Computed values

We ran rev-vdW-DF2 on an ordered monolayer of the sulfonic acid C6H6O3S (R-SO3H → RSO3* + H*, R = phenyl, H* on a surface anion) on uncoated rutile-phase TiO2(110) (remark: not checked against measurements; sensitive to the slab's thickness; a small difference, which magnifies errors; at one density or more, not every molecule is bonded to the surface; at one density or more, protons moved, so the layer isn't quite the equation's product) and found that its differential reaction energy per molecule from 3.49 to 5.23 molecules/nm² (negative = favorable) is -0.8 eV.